Calculated properties

Within r²SCAN, an O atom (bonded to 3 In; 3.37 Å from the defect) at interstitial H (charge +1; as a hydroxyl; nearest metals Ga at 2.5 Å, Ga at 2.6 Å, In at 2.6 Å, In at 2.7 Å and In at 2.7 Å) in amorphous InGaZnO4 generated with a cooling rate of 3 K/ps (remark: not checked against measurements; a learned potential made the glass; without the cell's charged background, about 0.2 eV higher per unit of positive charge; with the core hole its sign may differ) is found to have an initial-state oxygen 1s core-electron binding energy minus its mean value in the film without defects of -0.48 eV and an initial-state O 1s core-level shift (CLS) from the same atom's binding energy in the pristine structure of 0.23 eV.